First-principles data

[r2SCAN+rVV10] bare Si(100), with buckled dimers (p(2×2)), reaction ZrCl4 → ZrCl3* + Cl* (dissociative adsorption), simulation box cross-sectional area: 1.18 nm2 (remark: this method missed its lab check on barriers; a higher saddle may lie on the way; the saddle covers only a later part of the step): transition-state energy above the adsorbed reactants = 0.10 eV, relative energy of the TS (separated reactants = 0) = -1.67 eV, backward energy barrier = 0.04 eV, overall ΔE‡ (greatest rise from any state to any that follows it) = 0.10 eV
[HSE06-D3(BJ)//r2SCAN+rVV10 with a CCSD(T) cluster correction] amorphous SiO2 with 1.4 × 10¹⁴ free OH groups/cm², etch step (*O)3Si(OH) + HCl(g) → (*O)3SiCl + H2O(g) (HCl replacing OH), at the silicon atom originally bound to oxygen at 1.62, 1.63, 1.65 and 1.66 Å, with the 1.62 Å bond being cleaved, 1.45 nm² slab model (remark: r2SCAN+rVV10 missed its lab check on barriers; one patch of a glass that a learned potential made; one site of one small amorphous model; the surface is metastable, as it has a lower form): intrinsic activation barrier (referenced to the adsorbed reactants) = 1.29 eV, relative TS energy (separated reactants = 0) = 0.94 eV, reverse barrier from the adsorbed products = 0.81 eV